First-principles data

At the hybrid DFT (HSE06) level, a Fe-for-vanadium substitution (site 2 of 4) in intermetallic ZrNb3V8 in P3m1 (1 out of 24) shows an electronic DOS in a window of about ±0.4 eV centered on the Fermi energy of 0.744 states/eV per atom. According to BEEF-vdW, a Pb-for-Nb substitution in zeta-Nb2O5 (1 out of 8) has a total spin moment ms of the cell of 0.999 Bohr magnetons and a highest spin moment of any atom of 0.464 Bohr magnetons. According to vdW-DF, the (010) surface plane of intermetallic Ba6Mg2In in Fmmm (thickness t = 14.9 Å) has a work function φ of 0.4 eV. According to hybrid DFT (HSE06), Zn7Se5Te2 in R3m has a calculated max. energy gap near EF of 1.511 eV and a calculated energy separation between the highest filled and lowest empty states of 1.511 eV. According to r2SCAN+rVV10+SOC, the neutral P vacancy (next to 2 B) in Ga3BNP3 in Amm2 (32 atoms per supercell, pure elements as reference) (remark: doubtful: it includes the strain energy of another functional's geometry) has an E_form of 4.0 eV. At the HSE12s level, a (001) film of Mg2ZnO3 (about 13 Å thick ({100} on the underlying cubic axes), with Cd for the outermost Zn) shows an ionization potential of 3.6 eV. At the DFT (r2SCAN) level, Sn substituting for Ir in NbIr in P4/mmm (1 in 16) shows an electronic DOS in a window of about ±0.4 eV centered on the Fermi energy of 0.701 states/eV per atom. At the DFT (PBEsol) level, the (11-20) surface of Sn2Si7C in R3m (3.8 Å film) shows a surface formation energy of 1.0 J m⁻².